First-principles data

monoclinic Mg2Ta2VO8 [C2/c, monoclinic], 600 K by r2SCAN+U => cubic anharmonicity of the forces at classical thermal amplitudes as a percentage of the harmonic term 22, four-phonon scattering as a percentage of all scattering of heat-carrying phonons 9, Wigner coherence term as a percentage of total κ_L 24
AlSb [F-43m], at 300 K by r2SCAN+rVV10 => cubic anharmonicity of the forces at classical thermal amplitudes as a percentage of the harmonic term 17, four-phonon scattering as a percentage of all scattering of heat-carrying phonons 21, Wigner coherence term as a percentage of total κ_L 1
monoclinic Ni2Te3O8 [C2/c, monoclinic], 300 K by r2SCAN+U => cubic anharmonicity of the forces at classical thermal amplitudes as a percentage of the harmonic term 15, four-phonon scattering as a percentage of all scattering of heat-carrying phonons 6, Wigner coherence term as a percentage of total κ_L 10
rhombohedral BaC2O2N2 [R-3c, rhombohedral], 300 K by r2SCAN => cubic anharmonicity of the forces at classical thermal amplitudes as a percentage of the harmonic term 11, four-phonon scattering as a percentage of all scattering of heat-carrying phonons 20, Wigner coherence term as a percentage of total κ_L 16